Simulation summary

We ran GGA-PBE on the (101) surface of tetragonal Ga4 Sr1 (I4/mmm, no. 139) and found that its surface energy is 0.72 J/m2.
When CoBrCl (Pmm2) is calculated with r2SCAN+rVV10, the density is 3.80 g/cm³, the energy above competing phases is 48 meV/atom and the cohesive energy is 3.40 eV/atom.
We ran r2SCAN hyperfine tensors in a cluster-correlation expansion (single nuclei) on the diamond NV⁻ colour centre with strain components of (−1, −1, 0)% at a ¹³C concentration of 2.4% and found that its Ramsey time T2* is 0.474 µs.
We ran GGA-PBE on CaCu2 (Imma) and found that its formation energy is -0.13 eV/atom.
When orthorhombic As1 O5 Ta1 (Pnma, no. 62) is calculated with r2SCAN meta-GGA, the magnetic moment is 0.00 μB/atom.
We ran r2SCAN meta-GGA on BaCaO2 (R-3m) and found that its formation energy is -2.89 eV/atom.
When the (0001) surface of ScRh4Tl4 (R-3m) is calculated with RPBE, the adsorption energy of H by RPBE is 0.02 eV, the adsorption energy of CH3 by RPBE is 1.30 eV and the adsorption energy of H less that of CH3 by RPBE is -1.28 eV.
When AgPb3Se4 (I4/mcm) is calculated with r2SCAN+rVV10, the density is 7.99 g/cm³, the energy above competing phases is 56 meV/atom, the cohesive energy is 3.38 eV/atom and the states at Fermi level is 0.40 per eV per atom.
When ZrO2 with 4-fold coordinated fluorine next to germanium and strontium for Δμ(O) = −1.2 eV is calculated with HSE06 hybrid DFT, the depth of the first electron is 1.25 eV and the optical depth of the first electron is 2.71 eV.
When O3-NaTiO2 (R-3m) is calculated with GGA-PBE, the formation energy is -2.44 eV/atom.
We ran r2SCAN meta-GGA on hexagonal Cs1 Hg5 Pd3 (P6/mmm, no. 191) and found that its formation energy is -0.28 eV/atom.
When SnSe:Na ([Na] = 10^19.95 cm⁻³, growth temperature 500 °C, anion share 0.98) is calculated with VASP (PBEsol with hybrid band edges), the log10 of the holes per cm³ is 19.95, the acceptor level is 0.00163 eV, the log10 of the compensating charge per cm³ is 15.97 and the supersaturation is -0.0356 eV.
We ran our DFT code (PBEsol) on SiC: 4H-SiC with 3 C added, in charge state +1, structure 84727d and found that its energy from the start is -0.86 eV.
When Th3AsO5 (C2/m) is calculated with r2SCAN+rVV10, the volume is 16.0 Å³/atom.
When the (103) surface of tetragonal La1 Ni2 Si2 (I4/mmm, no. 139) (NSP calculation) is calculated with r2SCAN meta-GGA, the work function is 3.62 eV.
When monoclinic Li1 O2 Rb1 Zn1 (C2/m, no. 12) is calculated with r2SCAN meta-GGA, the density is 4.62 g/cm³, the energy above competing phases is -25 meV/atom and the cohesive energy is 3.58 eV/atom.
When H|Ge1Si1|H at −3% strain with 3.3×10¹² electrons per cm² is calculated with Quantum ESPRESSO (PBE, charged gate), the Stark shift of the gap is 60 meV, the gate voltage is 1.68 V and the capacitance-equivalent thickness is 1.87 nm.
We ran GGA-PBE on hexagonal Cu1 H3 Na2 (P-62m, no. 189) and found that its density is 2.52 g/cm³, its energy above competing phases is 62 meV/atom and its cohesive energy is 2.15 eV/atom.
When tetragonal Au2 Zr1 (I4/mmm, no. 139) is calculated with r2SCAN+rVV10, the calculated band gap is 0.00 eV.
We ran r2SCAN meta-GGA on orthorhombic Cu4 Er3 Sn4 (Immm, no. 71) and found that its volume is 20.1 Å³/atom.
When trigonal tin(II) iodide (SnI2) (P-3m1, no. 164) is calculated with HSE06+D3, the magnetic moment is 0.00 μB/atom.
When ZnTe doped to 10^16.3 cm⁻³ with lithium, grown at 1000 °C in 10^0 bar of hydrogen with the anion chemical potential a fraction 0.7 of the way from the anion-poor to the anion-rich limit, and subsequently annealed at 450 °C is calculated with HSE (33% exact exchange) defect energies in mass action, the log10 of the holes per cm³ is 17.61 and the log10 of the compensating charge per cm³ is 13.74.
We ran r2SCAN meta-GGA on tetragonal Cl1 Mo1 Na3 O4 (P4/nmm, no. 129) and found that its density is 2.98 g/cm³, its energy above competing phases is 1 meV/atom and its cohesive energy is 4.60 eV/atom.
When LaMgFeH7 (R-3m) is calculated with r2SCAN meta-GGA, the volume is 9.3 Å³/atom.
We ran r2SCAN meta-GGA on triclinic Bi8 La1 O18 Sm3 (P1, no. 1) and found that its volume is 16.3 Å³/atom.
When hexagonal HfRuP is calculated with r2SCAN meta-GGA, the volume is 14.9 Å³/atom.
When CsSnI3 (Cmcm) is calculated with r2SCAN+rVV10, the density is 4.81 g/cm³, the energy above competing phases is 15 meV/atom and the cohesive energy is 2.78 eV/atom.
When tetragonal Be1 Pt2 (I4/mcm, no. 140) is calculated with GGA-PBE, the energy above competing phases is 90 meV/atom.
We ran DFT-LDA on orthorhombic Ga1 Ge1 La1 Ni1 (Cmcm, no. 63) and found that its magnetic moment is 0.00 μB/atom.
We ran r2SCAN meta-GGA on PbTaF7 (P21/m) and found that its density is 7.12 g/cm³, its energy above competing phases is -83 meV/atom and its cohesive energy is 5.13 eV/atom.
When H|Ge1Si1|NC at −1.5% strain with 6×10¹² holes per cm² is calculated with VASP (PBE, rigid bands), the Stark shift of the gap is 53 meV.
We ran r2SCAN meta-GGA on the (001) surface of orthorhombic Ba1 Cu1 Ra1 Si1 (Pmmn, no. 59) and found that its surface energy is 0.27 J/m2.